At the transition-state theory on r²SCAN+rVV10 (no better than guessing on published processes) level, the initial uptake of tetrakis(dimethylamido)hafnium after the inhibitor benzotriazole (100 Pa; a full layer wherever it stays) on pristine Cu(111) compared to a-SiO2 with a surface OH density of 4.1 per nm² (precursor pressure at the surface 10 Pa) (remark: this method missed its lab check on sticking probabilities; first steps on ideal surfaces, not a film's selectivity; one patch of a glass that a learned potential made; the slab has a lower form; this approach missed its lab check on selectivity; uptake on Cu(111) is rough; uptake on SiO2 may be too low) shows a log10 of the Cu(111)/SiO2 uptake rate ratio at 250 °C of -33.9 and a log10 of the Cu(111)/SiO2 uptake rate ratio at 350 °C of -28.5.